Computed values

| Formula | Space group | System | Method | Remark | Result |
|---|---|---|---|---|---|
| YSi3 | I4/mmm | Ru substituting for Y (17-fold site), 1 in 8 | r²SCAN | - | lattice constant a 7.144 Å; lattice constant c 10.92 Å; mean distance from the doped site to its 17 nearest neighbours 3.251 Å; change in volume per atom -1.304 % |
| intermetallic Mg₄Ag₃Sn(112̄0) surface | R3̄m, no. 166 | 7.1 Å film | PBEsol | - | surface energy 0.75 J/m2 |
| magnesium zinc sulfide MgZn₂S₃ | I4̄m2, no. 119 | neutral copper at an interstitial site, 30-atom cell | r²SCAN | - | largest shift of a host atom 0.093 Å |
| WGeAs | C2/m | (110) surface, 12.1 Å film | TPSS | doubtful: it includes the strain energy of another functional's geometry | surface energy 1.55 J/m2 |
| Zr2TiN | P63/mmc | (10-10) surface, 11.0 Å film | r²SCAN | - | mean distance to the nearest neighbour 2.361 Å; distance between the film's outermost nuclei 9.615 Å; shortest distance between two atoms 2.181 Å |
| intermetallic CuPdAu₇ | P312, no. 149 | - | r²SCAN | - | density of states within about 0.4 eV of the Fermi level 0.298 states/eV per atom; energy of mixing from Pd2Au7 and Cu2Au7 in the P-31m structure -6.002 meV/atom |
| Nb4V2Mo3 | P-3m1 | (0001) surface, 16.3 Å film | LDA | doubtful: it includes the strain energy of another functional's geometry | surface energy 3.36 J/m2 |
| neptunium telluride NpTe | Fm3̄m, no. 225 | (110) surface, 10.8 Å film | r²SCAN | - | work function 3.03 eV |